| compound | space group | case | method | result |
|---|---|---|---|---|
| tetragonal CsFe2SiAs | I4mm, no. 107 | potassium substitutional on cesium, substituted fraction x = 1/5 | DFT-PBEsol | lattice parameter a 3.651 Å; lattice constant c 15.34 Å; average distance from the impurity site to the 12 nearest atoms 3.567 Å; per-atom volume change ΔV/V_0 -1.520 % |
| rhombohedral SnZnS2 | R-3m, no. 166 | nitrogen substitutional on sulfur (next to 3 Zn), substituted fraction x = 1/16 | rev-vdW-DF2 | lattice parameter a 3.812 Å; lattice constant c 44.41 Å; average distance from the impurity site to the 3 nearest atoms 1.922 Å; per-atom volume change ΔV/V_0 -6.568 % |
| trigonal HfTiSe4 | P-3m1, no. 164 | zirconium substitutional on titanium, substituted fraction x = 1/4 | PBE+D3(BJ) | lattice parameter a 3.637 Å; lattice constant c 11.96 Å; average distance from the impurity site to the 6 nearest atoms 2.667 Å; per-atom volume change ΔV/V_0 2.267 % |
| B2 NiAl | - | lead substitutional on aluminum, substituted fraction x = 1/16 | DFT-PBEsol | lattice parameter a 2.890 Å; average distance from the impurity site to the 8 nearest atoms 2.600 Å; per-atom volume change ΔV/V_0 2.845 % |
| monoclinic SnWO5 | Cm, no. 8 | indium substitutional on tin (site 2 of 3), substituted fraction x = 1/6 | DFT-r2SCAN | lattice parameter a 12.48 Å; b-axis length 7.157 Å; lattice constant c 7.220 Å; average distance from the impurity site to the 5 nearest atoms 2.161 Å; per-atom volume change ΔV/V_0 0.266 % |
| rhombohedral Mg2In3AlO8 | R-3m, no. 166 | - | DFT-PBEsol | lattice parameter a 6.221 Å; lattice constant c 15.04 Å; mass per unit volume 5.415 g/cm^3; mean nearest-neighbor separation 2.010 Å; Mg–neighbour distance averaged over the 4 closest atoms 2.025 Å |
| trigonal In3ScAl2N6 | P31m, no. 157 | mercury substitutional on indium, substituted fraction x = 1/9 | DFT-r2SCAN | lattice parameter a 5.853 Å; lattice constant c 5.500 Å; average distance from the impurity site to the 4 nearest atoms 2.248 Å; per-atom volume change ΔV/V_0 0.420 % |
| tetragonal PdIn | P4/mmm, no. 123 | at a (001) biaxial strain of +1% | DFT-PBE | lattice parameter a 3.339 Å; lattice constant c 3.245 Å |